Computed values

r2SCAN+U run on KCrBr₂F₂ (C2/c, no. 15) (remark: the magnetic order is undecided) finished: net magnetic moment = 0.50 μB per atom
r2SCAN+rVV10 run on LiAgPdI₆ (R-3, no. 148) finished: density = 5.74 g/cm³, energy above competing phases = 8 meV/atom, cohesive energy = 2.44 eV/atom
PBE run on Tl₃Ag₅Se₄ (Pm, no. 6) finished: net magnetic moment = 0.00 μB per atom
r2SCAN+U run on BaMnCl₅ (Pmmm, no. 47) finished: formation energy = -1.91 eV per atom
r2SCAN run on VO(OH) (Pnma, no. 62) finished: formation energy = -2.07 eV per atom
r2SCAN+D3 run on CaF₂·4H₂O (C2, no. 5) finished: volume = 9.0 Å³ per atom
r2SCAN+rVV10 run on PbFe₂Se₄ (I422, no. 97) finished: density = 6.04 g/cm³, cohesive energy = 3.82 eV/atom
DD-r2SCANH with spin-orbit coupling run on Cs₂PbHgF₆ (Fm-3m, no. 225) finished: calculated band gap = 5.14 eV